Calculated properties

- Mn$_{2}$VCl$_{6}$ (#12): r2SCAN+U+rVV10 Mn 3d orbital occupancy per atom 5.2, band center ε_3d − E$_{VBM}$ of occupied Mn states -3.98 eV, V 3d orbital occupancy per atom 3.6, band center ε_3d − E$_{VBM}$ of occupied V states -0.97 eV, Cl 3p orbital occupancy per atom 5.6, band center ε_3p − E$_{VBM}$ of occupied Cl states -3.88 eV